Relaxed structures from a DFT study of interstitial H near the interface of amorphous HfO2 on amorphous SiO2

They can include metastable forms and reference structures, such as a clean host or a free molecule. Learned potentials proposed many of the starting structures, and made any amorphous part.

A periodic cell (HHf80O300Si70, charge +1), relaxed in HSE06:
451
Lattice="11 11 0 -11 11 0 0 0 24.3671" pbc="T T T"
Hf -2.98 7.369 0.148
O -3.974 14.69 0.08
O 7.01 14.688 0.058
Hf -2.969 18.351 0.13
Hf -7.739 10.765 0.238
Hf 3.344 10.78 0.215
Si -3.022 13.372 0.182
Si 7.983 13.389 0.177
O 0.749 19.688 0.451
O 1.169 3.281 0.568
O 0.829 8.775 0.603
O 1.198 14.277 0.559
Hf -6.687 7.619 0.883
Hf 4.337 7.607 0.898
O -3.992 12.261 0.929
O 7.036 12.272 0.941
O -1.703 2.826 1.067
Hf -0.416 4.653 1.143
O -1.706 13.806 1.067
Hf -0.407 15.627 1.136
O -4.779 8.024 1.22
O 6.253 8.03 1.207
Hf -0.226 21.296 1.247
O -9.448 11.264 1.27
O 1.689 11.279 1.295
O -1.997 8.713 1.415
Hf -0.15 10.457 1.414
O -1.965 19.723 1.381
O -2.287 5.841 1.502
Hf -3.744 10.091 1.489
Hf 7.269 10.099 1.467
O -2.279 16.832 1.471
O -7.617 9.279 1.874
O 3.503 9.312 1.857
O -7.065 11.888 1.883
O 4.02 11.924 1.858
O -1.998 11.148 1.98
O 9.057 11.154 1.956
Hf 2.261 13.129 2.049
Hf -8.813 13.104 2.08
O 0.654 5.891 2.288
O 0.65 16.872 2.285
O 3.439 6.722 2.473
O -6.814 14.384 2.51
O 4.172 14.406 2.525
O 3.454 17.713 2.467
Hf -5.36 12.955 2.683
Hf 5.668 12.98 2.694
O -5.194 10.796 2.921
O 5.856 10.821 2.924
O 0.146 12.366 2.883
O 0.213 20.103 2.931
O 0.205 1.542 2.998
O 0.189 9.147 3.007
O -3.637 14.014 2.963
O 7.396 14.032 2.984
Hf -1.74 1.898 3.084
Hf -1.77 12.888 3.092
O -1.163 4.141 3.227
Hf -3.079 4.983 3.229
Hf 1.625 7.648 3.214
O -1.191 15.129 3.21
Hf -3.107 15.967 3.184
Hf 1.649 18.63 3.22
O -3.47 9.159 3.32
O 7.561 9.165 3.285
O 1.616 3.535 3.42
Hf -1.673 8.307 3.415
O 1.492 14.452 3.392
Hf -1.654 19.295 3.406
Hf -7.301 10.461 3.502
Hf 3.738 10.485 3.481
O -4.997 5.525 3.647
O -5.028 16.507 3.613
Hf 3.991 5.078 3.659
Hf 4.034 16.113 3.676
O -8.465 12.014 3.942
O 2.556 12.04 3.901
Hf 0.41 5.005 4.322
O -2.646 6.69 4.347
Hf 0.389 15.992 4.308
O -2.659 17.678 4.292
O -0.077 7.116 4.401
O 2.76 8.791 4.44
O -2.83 11.607 4.362
O 8.209 11.605 4.351
O -0.071 18.115 4.405
O -8.247 8.762 4.472
O 2.202 6.012 4.605
O -5.637 12.69 4.627
O 5.361 12.712 4.623
O 2.203 16.979 4.577
Hf -4.346 10.133 4.847
Hf 6.685 10.12 4.833
Hf 1.112 1.999 4.999
Hf 1.126 12.986 4.973
O -0.999 13.33 5.148
O -1.009 2.342 5.197
O -6.336 10.191 5.222
O 4.694 10.194 5.198
O -1.704 9.105 5.32
O -7.094 14.904 5.335
O 3.889 14.906 5.319
O -1.708 20.096 5.301
O 6.156 8.199 5.427
O -3.348 15.439 5.411
O -3.341 4.448 5.452
O -4.856 8.201 5.46
O 4.498 6.311 5.561
Hf -4.438 17.25 5.645
O 4.494 17.307 5.573
Hf -4.438 6.254 5.697
O 0.289 11.18 5.666
O 1.29 3.888 5.825
O -10.711 11.197 5.769
O 1.279 14.886 5.805
O -0.801 5.308 6.024
O -0.814 16.307 6.004
Hf -6.875 8.382 6.13
Hf 4.13 8.389 6.105
Hf -1.794 11.348 6.067
Hf 9.2 11.374 6.075
Hf -1.155 7.313 6.211
Hf -1.146 18.314 6.209
Hf -6.531 13.203 6.331
Hf 4.454 13.22 6.327
Hf -1.914 14.63 6.54
Hf -1.906 3.644 6.579
Hf 2.778 5.176 6.576
O -8.56 12.644 6.637
O 2.433 12.654 6.602
Hf 2.754 16.165 6.572
O -3.69 10.662 6.693
O 7.305 10.688 6.677
O -2.935 17.799 7.036
O -2.926 6.8 7.069
O 0.475 8.064 7.128
O -2.606 12.844 7.147
O 0.465 19.085 7.133
Hf 0.842 10.106 7.205
O 8.392 12.855 7.178
O 2.786 9.713 7.333
Hf 0.823 21.117 7.323
O -8.241 9.737 7.392
O 3.155 18.033 7.438
O 3.192 7.032 7.456
O -6.102 11.576 7.548
O 4.898 11.581 7.527
O -5.064 13.891 7.583
O 5.92 13.902 7.58
O -1.166 10.338 7.761
O 9.765 10.315 7.79
O -5.923 8.754 7.896
O 5.098 8.78 7.868
O 3.432 14.703 7.929
O 0.056 3.078 8.037
O 3.443 3.705 7.95
O 1.281 5.529 8.024
O 0.033 14.053 8.008
O 1.259 16.536 8.021
O -5.144 5.783 8.079
O -5.151 16.781 8.077
Hf -4.209 11.978 8.224
Hf 6.763 12.005 8.224
O -2.165 15.283 8.439
Hf 1.874 2.278 8.486
O -2.162 4.269 8.503
Hf 1.847 13.258 8.492
O 0.931 11.456 8.686
Hf 1.685 7.442 8.772
O -10.189 11.537 8.809
Hf 1.689 18.434 8.781
Hf 4.027 10.354 8.93
Hf -3.188 17.046 8.925
Hf -3.186 6.052 8.958
Hf -6.946 10.336 8.959
Hf -0.14 4.656 9.241
Hf -5.839 15.011 9.217
Hf 5.126 15.021 9.228
Hf -0.164 15.642 9.214
O -1.176 6.51 9.262
Hf -6.078 7.372 9.335
Hf 4.935 7.395 9.285
O -1.196 17.512 9.255
O -7.68 12.26 9.515
O 3.356 12.296 9.5
O 3.207 8.496 9.645
O 0.442 8.942 9.616
O -4.886 10.453 9.59
O 6.106 10.467 9.591
O -2.553 12.112 9.643
O 0.427 19.98 9.563
O -7.798 8.483 9.671
Hf -0.87 10.796 9.734
Hf 10.03 10.802 9.701
O 8.472 12.145 9.662
O -4.048 7.619 9.794
O 6.953 7.617 9.791
O 3.857 5.8 9.921
O 3.828 16.784 9.92
O -5.019 13.203 10.042
O 6.006 13.223 10.029
O -4.11 4.646 10.192
O -4.08 15.617 10.164
O 1.43 3.567 10.329
O 1.407 14.567 10.264
O 1.11 6.272 10.473
O 1.096 17.315 10.503
O 9.057 9.276 10.634
Hf -3.004 13.892 10.583
Hf 7.975 13.937 10.586
O -1.904 9.271 10.679
O -1.105 3.634 10.885
Hf -0.569 7.664 10.909
O -1.155 14.713 10.867
Hf -0.569 18.69 10.886
Hf -3.92 9.356 10.99
Hf 7.037 9.36 10.999
O -6.972 14.643 10.991
O 4.012 14.641 11.005
O -0.146 11.938 11.116
O 3.897 10.586 11.24
O -5.857 8.341 11.278
O 5.127 8.335 11.268
O -7.096 10.584 11.28
O -0.29 0.774 11.441
Hf 2.687 5.122 11.383
Hf -6.772 12.67 11.377
Hf 4.185 12.671 11.396
Hf 2.621 16.078 11.447
O -2.041 6.6 11.846
Hf 0.285 13.651 11.873
O -1.98 17.671 11.925
Hf 0.358 2.727 11.961
Si -6.799 9.295 12.209
Si 4.175 9.304 12.179
O -3.651 10.88 12.173
O 7.403 10.889 12.172
H 10.594 11.319 12.284
O -8.61 12.922 12.358
O 2.376 12.894 12.351
O -3.136 13.421 12.442
O 7.861 13.444 12.441
O 0.384 7.721 12.606
O 0.335 19.048 12.573
O -3.729 8.176 12.945
O 5.454 12.542 12.878
O -5.555 12.56 12.899
O 1.057 15.381 12.936
O 3.485 5.917 13.001
O 7.264 8.213 12.976
O -8.032 8.657 13.036
O 2.908 8.713 12.979
Si 7.017 12.186 13.045
O 3.505 16.884 13.024
O 0.891 4.318 13.102
Si -3.993 12.178 13.054
Si -2.623 6.992 13.276
Si -2.581 18.09 13.337
O -5.766 9.719 13.415
O 5.222 9.74 13.373
O 0.347 1.827 13.773
Si 1.802 12.417 13.83
O 0.307 12.981 13.759
O -8.963 10.83 13.938
O 1.801 10.834 13.896
Si -9.11 12.402 13.854
O -3.321 5.784 14.082
Si -4.807 8.639 14.129
Si 6.172 8.692 14.143
Si 0.065 18.678 14.112
Si 0.041 7.539 14.16
O -1.33 15.206 14.214
O -3.264 16.902 14.176
O -1.567 7.723 14.266
Si 2.231 9.366 14.318
O -1.536 18.854 14.319
Si 4.327 6.068 14.369
O -5.603 7.276 14.388
O 5.353 7.344 14.428
Si -8.653 9.335 14.387
Si 0.263 15.609 14.381
Si 4.339 17.028 14.393
O -1.403 4.135 14.513
Si 0.182 4.549 14.591
O -3.565 11.905 14.584
O 7.454 11.93 14.58
O -5.904 15.653 14.573
O 0.444 17.196 14.573
O 5.023 15.576 14.657
O 0.395 6.121 14.818
O 0.935 8.632 14.921
O 2.77 13.05 14.927
O -8.182 13.11 14.937
O 0.996 19.679 14.958
Si -2.559 15.783 15.119
Si -2.7 4.813 15.231
O -3.915 9.348 15.269
O 7.073 9.411 15.276
O 3.326 9.405 15.491
O -7.596 9.321 15.6
O 3.461 6.291 15.735
Si -3.37 10.829 15.749
Si 7.742 10.857 15.731
O -3.745 14.837 15.71
O 7.156 14.823 15.829
O 0.725 14.944 15.775
O 3.541 17.346 15.785
O 0.725 3.831 15.922
Si -5.356 14.948 15.93
Si 5.536 14.864 16.028
O 9.318 10.916 16.155
O -5.986 13.487 16.22
O -1.847 10.905 16.307
O 4.892 13.398 16.312
O -2.143 5.715 16.449
Si -7.507 12.995 16.4
Si 3.334 12.965 16.436
O -1.815 16.427 16.395
O 0.226 12.506 16.805
O 0.432 1.359 16.893
Si 3.374 9.954 17.003
O -4.292 11.215 17.009
O -7.681 11.517 16.98
O 3.002 11.511 17.032
Si -7.6 9.929 17.094
O 7.028 11.259 17.111
Si 0.843 14.003 17.082
Si 0.989 2.877 17.194
Si 4.158 6.179 17.202
O -5.911 15.843 17.181
Si 4.305 17.227 17.221
O 4.972 15.744 17.28
O 2.595 2.9 17.397
O -5.391 7.176 17.384
Si 10.084 11.606 17.422
O 2.437 13.942 17.364
O 5.189 7.378 17.534
O 4.877 9.913 17.469
Si -1.029 11.705 17.462
O -6.223 9.614 17.818
Si -2.123 16.732 17.942
O 2.476 9.024 17.956
O -8.684 9.181 18.026
O -3.481 17.533 18.031
Si -2.031 5.76 18.052
O -1.751 1.761 18.217
Si -4.836 10.294 18.195
Si 6.214 10.365 18.156
O -1.908 12.846 18.231
O 3.027 6.394 18.341
O 0.09 14.531 18.424
O 3.258 17.661 18.365
O -0.682 6.522 18.495
O -3.892 9.022 18.521
O -0.923 17.612 18.522
O 0.288 3.356 18.573
O -2.154 4.275 18.637
Si 6.401 7.492 18.596
O 6.973 9.002 18.586
O 10.373 10.488 18.557
O -0.596 10.667 18.628
O -3.231 6.538 18.729
Si -4.469 7.512 18.669
O -2.353 15.374 18.774
Si 2.645 7.829 19.037
Si -1.366 14.142 19.05
Si -1.232 3.047 19.062
Si 2.58 18.962 19.075
O -5.024 11.211 19.488
O 5.949 11.249 19.462
O 1.187 18.513 19.664
O 1.267 7.646 19.793
Si -0.273 7.248 19.878
Si -0.357 18.222 19.889
O 5.973 7.04 20.096
O -5.231 7.262 20.064
O 3.738 8.315 20.143
Si -1.092 10.224 20.11
Si 9.894 10.2 20.08
O -1.092 8.615 20.175
O -7.502 8.472 20.323
O -1.099 19.605 20.294
O -2.578 10.759 20.437
O 8.414 10.767 20.37
Si 7.004 11.495 20.643
O -1.352 2.858 20.675
Si -3.991 11.487 20.68
O -1.366 13.888 20.662
O -3.821 13.074 20.795
O 7.183 13.079 20.786
O -0.503 6.207 21.104
Si 4.774 7.502 21.088
Si -6.376 7.624 21.128
O 10.909 10.946 21.105
O -0.549 17.145 21.088
O -0.102 10.887 21.211
Si -2.673 2.848 21.618
Si -2.676 13.849 21.623
O 3.95 6.253 21.696
O 3.89 17.302 21.697
O -3.222 4.316 21.985
O -4.686 10.95 22.022
O 6.338 10.928 21.985
O -3.231 15.313 21.999
O 5.425 8.46 22.244
O -5.647 8.497 22.302
O 1.024 18.51 22.54
O 0.98 1.884 22.585
Si -10.582 11.348 22.575
O 1.001 12.883 22.586
O 5.181 15.249 22.649
Si -0.34 17.574 22.639
Si -0.353 6.622 22.664
O 1.007 7.557 22.656
Si 0.435 11.349 22.651
O -5.822 15.204 22.694
O 2.576 4.116 22.791
O 2.582 15.13 22.773
Si 3.864 5.135 22.881
O -9.286 10.295 22.905
Si 3.857 16.164 22.86
Si -4.904 9.74 23.03
Si 6.148 9.709 22.987
O 1.743 10.31 22.973
O -2.482 13.05 23.039
O 8.519 13.057 23.038
Si -4.33 4.633 23.134
O -1.608 7.475 23.14
O -1.583 18.432 23.139
Si -4.333 15.618 23.153
Si 1.941 2.813 23.52
Si 1.967 13.821 23.505
Si 1.579 19.683 23.463
O -4.225 6.155 23.567
Si 1.592 8.714 23.576
O -4.24 17.149 23.567
O -0.24 5.379 23.704
O -0.205 16.347 23.693
O -7.846 8.635 23.838
O 7.515 9.336 23.772
O -3.533 9.353 23.803
O 10.415 11.017 23.764
O 3.191 8.634 23.856
O -0.524 11.072 23.888
O -7.949 12.802 24.134
O 3.097 12.827 24.114
O 3.915 5.932 24.275
O -5.783 10.285 24.293
O 5.288 10.277 24.256
O 3.917 16.941 24.267

A periodic cell (HHf80O300Si70, net moment 1 μB), relaxed in HSE06:
451
Lattice="11 11 0 -11 11 0 0 0 24.3671" pbc="T T T"
Hf -2.964 7.347 0.095
O -3.98 14.64 0.066
O 7.047 14.649 0.102
Hf -7.606 10.803 0.214
Si 7.997 13.32 0.188
Si -2.96 13.377 0.186
Hf -3.006 18.347 0.2
Hf 3.212 10.751 0.272
O 0.789 8.611 0.425
O 1.142 14.293 0.539
O 1.242 3.283 0.562
O 0.932 19.812 0.748
Hf -6.647 7.605 0.901
Hf 4.302 7.615 0.879
O -3.877 12.243 0.949
O 7.02 12.201 0.92
O -1.681 2.75 1.064
Hf -0.403 4.598 1.114
O -1.66 13.827 1.082
Hf -0.417 15.673 1.143
O -4.723 8.056 1.185
Hf -0.216 10.204 1.178
O 6.2 8.019 1.276
O 1.484 11.278 1.323
O -9.244 11.352 1.33
O -2.27 5.774 1.355
O -1.951 8.702 1.366
O -2.315 16.75 1.447
Hf -3.681 10.102 1.464
O -2.07 19.619 1.539
Hf -0.081 21.553 1.528
Hf 7.271 10.053 1.566
O -7.385 9.367 1.815
O -6.907 11.962 1.839
O 3.344 9.265 1.865
O 3.907 11.852 1.89
O 9.005 11.118 2.042
O -1.816 11.166 1.992
Hf -8.625 13.203 2.055
Hf 2.246 13.207 2.084
O 0.61 5.859 2.282
O 0.54 17.025 2.286
O 4.254 14.297 2.421
O 3.385 17.75 2.438
O 3.428 6.707 2.451
O -6.811 14.425 2.515
Hf 5.659 12.884 2.674
Hf -5.276 12.984 2.686
O 0.211 9.057 2.916
O 5.767 10.755 2.921
O -5.081 10.854 2.91
O 7.364 13.943 2.924
O 0.114 1.263 2.968
Hf -3.174 4.917 3.018
O -3.536 14.014 2.992
Hf -1.69 12.912 3.112
O 0.329 12.865 3.1
O 1.941 14.944 3.146
O 0.168 20.215 3.087
Hf -1.771 1.873 3.156
O -1.229 4.108 3.178
Hf 1.632 7.59 3.225
O -1.138 15.168 3.244
Hf -3.065 15.985 3.217
Hf 1.594 18.7 3.188
O -3.398 9.185 3.269
O 1.446 3.432 3.369
O -5.089 5.463 3.44
Hf -1.645 8.267 3.421
O 7.552 9.256 3.475
Hf -7.232 10.514 3.466
Hf 3.633 10.458 3.505
Hf 3.823 15.989 3.536
O -4.986 16.544 3.596
Hf -1.671 19.383 3.551
Hf 4.048 5.147 3.673
O -8.405 12.09 3.889
O 2.562 12.104 3.959
O -2.722 6.618 4.115
Hf 0.339 4.958 4.303
O -8.2 8.83 4.343
Hf 0.426 16.065 4.283
O -2.668 17.721 4.295
O -0.109 7.073 4.438
O -2.741 11.589 4.355
O 2.716 8.755 4.461
O 8.201 11.62 4.462
O -0.064 18.165 4.494
O 2.177 5.962 4.555
O -5.595 12.756 4.603
O 2.187 17.09 4.625
O 5.444 12.625 4.657
Hf -4.28 10.132 4.825
Hf 6.585 10.257 4.931
Hf 1.137 1.974 4.997
Hf 1.084 12.907 5.097
O -1.003 2.36 5.178
O -6.261 10.208 5.151
O 4.58 10.221 5.228
O -1.035 13.308 5.235
O 3.892 3.94 5.294
O -3.453 4.396 5.3
O -1.744 8.996 5.334
O 3.929 14.904 5.278
Hf -4.47 6.255 5.396
O -4.828 8.213 5.356
O -3.354 15.482 5.424
O 4.503 6.35 5.522
O 6.126 8.283 5.488
O 4.506 17.306 5.522
O -1.602 20.104 5.521
Hf -4.418 17.339 5.623
O 1.311 14.854 5.66
O 1.264 3.887 5.79
O 0.273 11.144 5.767
O -10.68 11.216 5.825
O -0.884 5.245 5.988
O -0.782 16.296 6.025
Hf -6.857 8.395 6.058
Hf 4.093 8.41 6.149
Hf -1.825 11.401 6.143
Hf 9.23 11.34 6.176
Hf -1.173 7.25 6.261
Hf 4.472 13.216 6.322
Hf -6.51 13.27 6.301
Hf -1.071 18.291 6.346
Hf -2.078 3.637 6.487
Hf 2.735 5.178 6.549
Hf 2.806 16.18 6.523
O -8.505 12.732 6.571
Hf -1.934 14.654 6.558
O -3.7 10.694 6.684
O 2.465 12.666 6.652
O 7.336 10.641 6.78
O -3.044 6.687 6.94
O -8.164 9.711 7.043
O -2.933 17.797 7.036
O 0.454 8.007 7.133
O 8.357 12.841 7.161
O -2.667 12.888 7.182
O 2.738 9.728 7.338
Hf 0.778 10.034 7.34
Hf -10.075 10.087 7.326
O 3.144 7.023 7.43
O -6.111 11.598 7.44
O 3.192 18.013 7.439
O 0.493 19.063 7.362
O 4.883 11.595 7.527
O -5.1 13.919 7.628
O 5.928 13.919 7.593
O -5.951 8.822 7.837
O -1.234 10.353 7.809
O 3.428 3.767 7.913
O 5.049 8.782 7.916
O 3.439 14.729 7.92
O 1.228 5.501 7.978
O 9.989 10.544 8.015
O 0.028 14.037 7.955
O 1.279 16.456 7.968
O 0.099 2.925 8.111
O -5.193 16.8 8.117
O -5.305 5.806 8.24
Hf -4.274 12.012 8.256
Hf 6.738 11.999 8.297
O -2.199 4.283 8.415
Hf 1.964 2.279 8.508
Hf 1.841 13.26 8.523
O -2.192 15.271 8.48
O -9.287 11.243 8.741
O 0.892 11.481 8.749
Hf 1.678 7.382 8.802
Hf -7.165 10.495 8.788
Hf -3.261 6.077 8.884
Hf -3.251 17.05 8.927
Hf 1.78 18.229 8.888
Hf 3.984 10.364 8.961
O -1.244 6.533 9.147
Hf -0.18 4.603 9.175
Hf 5.108 15.025 9.201
Hf -0.183 15.605 9.204
O -1.213 17.526 9.203
Hf 4.884 7.389 9.341
Hf -6.134 7.486 9.276
Hf -5.906 15.003 9.275
O -7.881 8.655 9.542
O 0.422 8.942 9.521
O 3.354 12.321 9.512
O -7.367 12.58 9.499
O -4.956 10.523 9.576
O 5.958 10.557 9.647
O -4.081 7.683 9.724
O 3.154 8.506 9.65
O -2.547 12.158 9.652
O 8.355 12.371 9.674
O 6.941 7.639 9.785
Hf -0.934 10.868 9.78
O 3.74 5.823 9.928
Hf 9.629 10.809 9.939
O 0.566 19.879 9.862
O 3.478 17.071 9.964
O -4.94 13.261 10.09
O 5.936 13.299 10.076
O -4.13 4.717 10.193
O -4.126 15.666 10.191
O 1.443 3.57 10.278
O 1.388 14.503 10.274
H 1.25 20.328 10.377
O 1.014 6.26 10.459
O 0.94 17.102 10.487
O -1.955 9.3 10.621
Hf -3.007 13.956 10.577
Hf -3.052 3.065 10.652
Hf -0.633 7.686 10.822
O -1.138 3.75 10.871
Hf -3.985 9.416 10.931
O -1.122 14.727 10.873
O -1.865 20.084 10.909
O -0.172 0.918 10.986
Hf 7.063 9.385 10.96
O 3.986 14.748 10.972
Hf -0.67 18.455 11.004
O -6.951 14.717 11.119
O -5.924 8.413 11.232
O 5.089 8.374 11.245
O -0.178 11.915 11.222
O 3.82 10.633 11.293
O -7.178 10.676 11.252
Hf -6.758 12.724 11.449
Hf 4.206 12.719 11.376
Hf 2.587 5.087 11.473
Hf 2.552 16.094 11.494
Hf 0.295 2.615 11.81
O -2.06 6.659 11.839
Hf 0.282 13.643 11.92
O -2.087 17.43 11.943
O 7.517 10.931 12.115
Si 4.173 9.34 12.188
Si -6.852 9.384 12.159
O -3.638 10.901 12.159
O -8.634 12.887 12.333
O 2.401 12.986 12.382
O -3.051 13.443 12.435
O 0.338 7.935 12.497
O 7.854 13.496 12.494
O 0.437 18.555 12.61
O 5.481 12.509 12.842
O 1.021 4.351 12.928
O 7.266 8.145 12.949
O -3.782 8.22 12.923
O -8.124 8.761 12.939
O -5.483 12.611 12.932
O 2.956 8.709 13.039
Si -3.925 12.212 13.043
Si 7.054 12.182 13.024
O 0.947 15.385 13.049
O 3.461 16.945 13.034
O 3.442 5.906 13.07
Si -2.629 7.087 13.263
Si -2.656 17.962 13.337
O 5.273 9.749 13.35
O -5.814 9.772 13.377
O 0.272 1.942 13.698
Si -9.216 12.429 13.81
O 0.356 12.964 13.822
O -9.189 10.852 13.949
O 1.961 10.878 13.939
Si 1.873 12.457 13.862
Si 0.046 7.648 14.045
O -3.296 5.897 14.119
Si 6.181 8.648 14.101
Si -4.841 8.714 14.108
O -1.359 4.207 14.207
O -1.558 7.832 14.227
O -3.364 16.81 14.202
Si 0.06 18.482 14.166
Si -8.774 9.367 14.313
O -1.545 18.709 14.251
Si 0.233 4.6 14.366
Si 4.312 6.049 14.412
O 5.342 7.318 14.381
O -5.654 7.369 14.433
Si 2.289 9.384 14.365
Si 4.318 17.095 14.385
O -1.394 15.158 14.479
Si 0.215 15.522 14.542
O 0.424 6.183 14.572
O -3.468 11.941 14.568
O 7.444 11.885 14.565
O 5.079 15.673 14.593
O -5.97 15.609 14.668
O 0.945 8.68 14.888
O -8.266 13.105 14.901
O 0.404 17.091 14.87
O 0.922 19.627 14.884
O 2.849 13.092 14.955
Si -2.586 4.808 15.092
O -3.914 9.419 15.233
O 7.068 9.347 15.256
Si -2.677 15.789 15.263
O -7.686 9.357 15.494
O 3.337 9.369 15.59
O -3.755 3.861 15.712
Si -3.218 10.848 15.702
Si 7.625 10.821 15.739
O 0.688 3.923 15.762
O 3.542 6.351 15.824
O -3.835 14.799 15.845
O 3.464 17.317 15.762
O 0.737 14.815 15.896
Si 5.638 14.969 15.944
Si -5.459 14.865 16.022
O -1.65 10.892 16.154
O 5.026 13.505 16.247
O 9.143 10.881 16.323
O -6.124 13.402 16.282
O -1.85 5.481 16.36
Si -7.684 12.976 16.4
Si 3.508 12.999 16.421
O -2.089 16.654 16.493
O 0.211 1.493 16.799
O 0.456 12.356 16.893
Si -7.623 9.957 16.987
O 6.704 11.217 17.001
O -8.014 11.509 16.965
O 3.353 11.531 17.038
Si 0.825 2.992 17.07
Si 3.398 9.937 17.094
O -3.944 11.256 17.075
Si 4.328 6.214 17.243
Si 1 13.882 17.177
O 5.097 15.866 17.201
Si 4.165 17.201 17.223
O -6.021 15.724 17.292
O 2.421 2.935 17.352
O 5.647 7.145 17.389
O -6.117 9.951 17.446
Si -0.89 11.596 17.411
O 2.602 13.913 17.403
Si 9.959 11.698 17.468
O -5.803 7.401 17.555
O 4.795 9.581 17.768
Si -2.118 5.75 17.918
O -8.5 9.049 17.983
O 2.339 9.183 18.05
O -3.455 6.578 18.058
Si -4.774 10.395 18.13
Si -1.998 16.739 18.091
Si 6.165 10.28 18.178
O -1.725 12.747 18.221
O 9.069 12.846 18.216
O 0.077 3.518 18.416
O 3.298 6.661 18.399
O 3.038 17.415 18.368
O -0.886 6.593 18.493
O 7.126 9.02 18.503
O -0.593 10.469 18.536
O -0.648 17.503 18.534
Si -4.59 7.517 18.614
O -4.038 9.033 18.603
O 0.293 14.365 18.555
O -2.358 4.382 18.735
Si 6.562 7.508 18.67
O 10.415 10.697 18.661
O -2.152 15.264 18.699
O -3.19 17.547 18.746
Si -1.386 3.143 19.031
Si 2.607 7.962 19.093
Si -1.211 14.032 19.071
Si 2.661 18.852 19.063
O -5.016 11.312 19.418
O 5.966 11.175 19.488
O 1.207 7.505 19.664
O 1.283 18.676 19.824
Si -0.338 7.205 19.867
Si -0.256 18.264 19.902
O -5.012 7.049 20.111
O 5.795 7.272 20.065
Si -1.081 10.181 20.052
Si 9.912 10.236 20.136
O -7.246 8.322 20.176
O -1.087 19.627 20.176
O 3.519 8.47 20.349
O -1.093 8.585 20.266
O -2.552 10.773 20.338
O 8.42 10.761 20.44
O -1.395 2.886 20.643
Si -3.961 11.503 20.61
Si 6.995 11.466 20.682
O -1.311 13.842 20.688
O -3.778 13.081 20.804
O 7.155 13.057 20.797
O -0.543 6.121 21.059
Si -6.21 7.494 21.11
Si 4.656 7.619 21.14
O -0.054 10.917 21.072
O -0.489 17.246 21.143
O -0.122 21.875 21.274
Si -2.693 2.826 21.62
Si -2.631 13.847 21.632
O 3.928 6.287 21.695
O 3.974 17.232 21.704
O -4.638 10.894 21.924
O -3.241 4.288 22.015
O 6.324 10.927 22.033
O -3.194 15.309 22.014
O -5.552 8.44 22.272
O 5.392 8.472 22.322
O 1.035 7.482 22.496
O 0.999 1.876 22.616
Si -0.326 6.539 22.612
Si 0.426 11.316 22.552
O 0.987 12.85 22.577
Si -10.571 11.344 22.711
O -5.804 15.225 22.659
O 5.177 15.169 22.728
Si -0.374 17.658 22.704
O 0.966 18.614 22.746
O 2.593 4.127 22.752
O 2.579 15.096 22.781
Si 3.877 5.15 22.859
O 1.718 10.267 22.906
Si 3.868 16.115 22.891
Si -4.821 9.714 22.969
O -9.255 10.317 23.037
O 8.519 13.019 23.03
O -2.42 13.055 23.047
O -1.569 7.402 23.111
Si 6.089 9.737 23.063
Si -4.333 4.584 23.181
Si -4.318 15.608 23.156
O -1.642 18.488 23.182
Si 1.606 8.638 23.428
Si 1.991 2.82 23.502
Si 1.923 13.803 23.517
O -4.25 6.118 23.587
O -4.243 17.127 23.607
O -0.176 5.314 23.663
O -0.599 10.952 23.712
O -0.24 16.395 23.709
Si 1.608 19.735 23.668
O 3.172 8.601 23.809
O -3.452 9.345 23.752
O -7.783 8.63 23.86
O 7.444 9.353 23.871
O 10.496 11.067 23.969
O -7.854 12.847 24.089
O -5.673 10.332 24.211
O 3.021 12.805 24.177
O 3.921 5.923 24.269
O 5.153 10.282 24.274
O 3.913 16.918 24.281
